First-principles data

ωB97M-V//PBE0-D3(BJ) run on gas-phase reaction B(hmds)3 → B(hmds)2 + hmds, hmds: bis(trimethylsilyl)amido (remark: not checked against measurements) finished: bond dissociation energy at 298 K (as an enthalpy) = 466.9 kJ/mol, ΔrG (298 K, 1 bar) = 370 kJ/mol, ΔrG (500 K, 1 bar) = 309 kJ/mol, ΔrG (700 K, 1 bar) = 249 kJ/mol
PBE0-D3(BJ) run on the gas-phase reaction ReO3Br → ReO3 + Br finished: bond dissociation energy at 298 K (as an enthalpy) = 347.7 kJ/mol, ΔS of reaction at T = 298 K and p = 1 bar = 141 J/(mol K)
PBE0-D3(BJ) run on gas-phase reaction Bi(NMe2)2 → Bi(NMe2) + NMe2 (remark: not checked against measurements; a ground state's spin is unsure) finished: bond dissociation energy at 298 K (as an enthalpy) = 126.6 kJ/mol, ΔS of reaction at T = 298 K and p = 1 bar = 184 J/(mol K)
ωB97M(2)//PBE0-D3(BJ) run on gas-phase reaction Ti(OMe)4(PMe3) → Ti(OMe)4 + PMe3 (remark: not checked against measurements) finished: bond dissociation energy at 298 K (as an enthalpy) = 37.7 kJ/mol
r2SCAN-D4//PBE0-D3(BJ) run on the gas-phase reaction Cr(C2H4)(CO)5 → Cr(C2H4)(CO)4 + CO (remark: this method missed its lab check) finished: bond dissociation energy at 298 K (as an enthalpy) = 153.4 kJ/mol
PBE0-D3(BJ) run on gas-phase reaction SiMe3(dmae) → SiMe3 + dmae, dmae: 2-dimethylaminoethoxo (remark: not checked against measurements) finished: bond dissociation energy at 298 K (as an enthalpy) = 450.1 kJ/mol, ΔS of reaction at T = 298 K and p = 1 bar = 195 J/(mol K)
CCSD(T)//PBE0-D3(BJ) run on the gas-phase reaction ZnEt2(OMe2) → ZnEt2 + Me2O (remark: not checked against measurements; a ligand is only loosely held) finished: bond dissociation energy at 298 K (as an enthalpy) = 32.1 kJ/mol
ωB97M(2)//PBE0-D3(BJ) run on gas-phase reaction HfCl3(StBu) → HfCl3 + StBu (remark: not checked against measurements) finished: bond dissociation energy at 298 K (as an enthalpy) = 381.7 kJ/mol
ωB97M(2)//PBE0-D3(BJ) run on gas-phase reaction AlF3(thf) → AlF3 + THF, thf: tetrahydrofuran (remark: this method missed its lab check) finished: bond dissociation energy at 298 K (as an enthalpy) = 159.5 kJ/mol
CCSD(T)//PBE0-D3(BJ) run on gas-phase reaction BCl2(OMe) → BCl2 + OMe (remark: not checked against measurements) finished: bond dissociation energy at 298 K (as an enthalpy) = 568.2 kJ/mol
PBE0-D3(BJ) run on gas-phase reaction BMeF2 → BF2 + Me (remark: not checked against measurements) finished: bond dissociation energy at 298 K (as an enthalpy) = 448.7 kJ/mol, ΔS of reaction at T = 298 K and p = 1 bar = 152 J/(mol K)
r2SCAN-D4//PBE0-D3(BJ) run on gas-phase reaction Zr(OMe)4(thf) → Zr(OMe)4 + THF, thf: tetrahydrofuran (remark: not checked against measurements) finished: bond dissociation energy at 298 K (as an enthalpy) = 50.4 kJ/mol
PBE0-D3(BJ) run on gas-phase reaction Ge(NMe2)3 → Ge(NMe2)2 + NMe2 (remark: not checked against measurements) finished: bond dissociation energy at 298 K (as an enthalpy) = 104.1 kJ/mol, ΔS of reaction at T = 298 K and p = 1 bar = 180 J/(mol K)
ωB97M(2)//PBE0-D3(BJ) run on gas-phase reaction CdCl2 → CdCl + Cl finished: bond dissociation energy at 298 K (as an enthalpy) = 378.9 kJ/mol
CCSD(T)//PBE0-D3(BJ) run on gas-phase reaction OsO4 → OsO3 + O (remark: not checked against measurements) finished: bond dissociation energy at 298 K (as an enthalpy) = 423.7 kJ/mol
r2SCAN-D4//PBE0-D3(BJ) run on gas-phase reaction MoCl4 → MoCl3 + Cl finished: bond dissociation energy at 298 K (as an enthalpy) = 355.9 kJ/mol
ωB97M-V//PBE0-D3(BJ) run on gas-phase reaction V(NtBu)F3 → V(NtBu)F2 + F finished: bond dissociation energy at 298 K (as an enthalpy) = 474.6 kJ/mol, ΔrG (298 K, 1 bar) = 427 kJ/mol, ΔrG (500 K, 1 bar) = 394 kJ/mol, ΔrG (700 K, 1 bar) = 361 kJ/mol
ωB97M-V//PBE0-D3(BJ) run on gas-phase reaction Cu(hfac)(CNMe) → Cu(hfac) + CNMe, CNMe: methyl isocyanide, hfac: hexafluoroacetylacetonato (remark: this method missed its lab check) finished: bond dissociation energy at 298 K (as an enthalpy) = 176.7 kJ/mol, ΔrG (298 K, 1 bar) = 138 kJ/mol, ΔrG (500 K, 1 bar) = 109 kJ/mol, ΔrG (700 K, 1 bar) = 81 kJ/mol
r2SCAN-D4//PBE0-D3(BJ) run on the gas-phase reaction Ge(thd)2 → Ge(thd) + thd, thd: 2,2,6,6-tetramethyl-3,5-heptanedionato (remark: not checked against measurements) finished: bond dissociation energy at 298 K (as an enthalpy) = 348.8 kJ/mol
ωB97M-V//PBE0-D3(BJ) run on gas-phase reaction BCl2(acac) → BCl(acac) + Cl, acac: acetylacetonato (remark: not checked against measurements) finished: bond dissociation energy at 298 K (as an enthalpy) = 328.8 kJ/mol, ΔrG (298 K, 1 bar) = 289 kJ/mol, ΔrG (500 K, 1 bar) = 260 kJ/mol, ΔrG (700 K, 1 bar) = 231 kJ/mol
r2SCAN-D4//PBE0-D3(BJ) run on gas-phase reaction Cr(CO)5(PF3) → Cr(CO)5 + PF3 (remark: this method missed its lab check) finished: bond dissociation energy at 298 K (as an enthalpy) = 172.5 kJ/mol
r2SCAN-D4//PBE0-D3(BJ) run on gas-phase reaction SnI → Sn + I (remark: spin-orbit coupling is treated only roughly) finished: bond dissociation energy at 298 K (as an enthalpy) = 259.7 kJ/mol
ωB97M-V//PBE0-D3(BJ) run on gas-phase reaction SnF2Cl2 → SnF2Cl + Cl finished: bond dissociation energy at 298 K (as an enthalpy) = 350.0 kJ/mol, ΔrG (298 K, 1 bar) = 308 kJ/mol, ΔrG (500 K, 1 bar) = 278 kJ/mol, ΔrG (700 K, 1 bar) = 249 kJ/mol
ωB97M-V//PBE0-D3(BJ) run on gas-phase reaction V(NtBu)(OiPr)3 → V(NtBu)(OiPr)2 + OiPr (remark: not checked against measurements) finished: bond dissociation energy at 298 K (as an enthalpy) = 338.8 kJ/mol, ΔrG (298 K, 1 bar) = 275 kJ/mol, ΔrG (500 K, 1 bar) = 230 kJ/mol, ΔrG (700 K, 1 bar) = 185 kJ/mol